DFT results

Q: What does GGA-PBEsol give for a neutral Sn vacancy defect (site 2 of 2) in Sn₃Se₂Te (space group Immm, #71) (30-atom cell, from the pure elements) (remark: doubtful: it includes the strain energy of another functional's geometry)?
A: The formation energy E_f is 0.81 eV.